Computed values

r2SCAN gives orthorhombic YCuAl₂ (Cmcm, orthorhombic) a reflectance at 450 nm of 43 %, a reflectance at 550 nm of 43 %, a reflectance at 633 nm of 44 % and a reflectance at 650 nm of 45 %. r2SCAN predicts that trigonal MgAl₂O₄ (P3m1, trigonal) has an E_above_hull of 9 meV atom⁻¹, an atomisation energy per atom of 6.14 eV atom⁻¹ and a volumetric mass density of 3.58 g/cm3. In experiments on MgAl2O4 (Fd-3m), the cohesive energy is 6.101 eV per atom. In experiments on MgAl2O4 (spinel, Fd-3m), the density is 3.59 g/cm³ (ceramic). r2SCAN predicts that Ti2VSe4 (Cm) has an average Bader volume per Ti atom of 10.5 Å³, an average Bader volume per V atom of 11.1 Å³ and an average Bader volume per Se atom of 27.1 Å³. r2SCAN predicts that trigonal SrCaMg₂In₂ (P3̄m1, trigonal) has a colour parameter L* of 78, a redness (a*) of 4, a CIE 1976 b* coordinate of 3 and a chroma (C*ab) of 5. r2SCAN gives tetragonal GdCoGa₅ (P4/mmm, tetragonal) a dNN(Co–Ga) of 2.45 Å and a dNN(Gd–Ga) of 2.97 Å. r2SCAN gives Hf4GeC2As (P-6m2) a bulk modulus K of 171 GPa. r2SCAN gives tetragonal Sr₂Rh₄SnBi₃ (P4̄m2, tetragonal) a total ms (with SOC) of 0.64 μB per formula unit. r2SCAN predicts that La3CoWO6S3 (P63/m) has a mean Bader effective charge QB of La of 2.15 e, a mean Bader effective charge QB of Co of 0.84 e, a mean Bader effective charge QB of W of 3.05 e, a mean Bader effective charge QB of O of -1.25 e and a mean Bader effective charge QB of S of -0.95 e. r2SCAN gives tetragonal PtCu₆Zn (P4/mmm, tetragonal) an elastic stiffness C11 of 279 GPa, an elastic stiffness C12 of 89.1 GPa, an elastic stiffness C13 of 145 GPa, an elastic stiffness C33 of 210 GPa, an elastic stiffness C44 of 84.7 GPa and an elastic stiffness C66 of 25.1 GPa. r2SCAN gives tetragonal GdFeSi (P4/nmm, tetragonal) a magnetic polarization J of 1.14 T and a spin polarisation at the Fermi level of 0.0 %. In the lab, it shows a saturation moment per atom of 2.37 μB (PbFCl type). r2SCAN predicts that Rb4SnO4 (P-1) has a band-gap shift per unit pressure of 84.0 meV/GPa, a calculated band-gap deformation potential dE_g/d ln V of -2.79 eV, a calculated volume deformation potential of the minimum direct band gap of -2.91 eV and a bulk modulus B of 33.3 GPa. r2SCAN predicts that tetragonal La₂PdZn₄Al₃ (P4̄m2, tetragonal) has a plasma energy ħω_p of 4.17 eV, a vF,rms of 5.87 ×10⁵ m/s, a ρ0λ product of 18.1 ×10⁻¹⁶ Ω m², a minimum plasma frequency of 4.07 eV, a largest principal plasma frequency of 4.22 eV and a ρλ product along the best axis of 17.5 ×10⁻¹⁶ Ω m².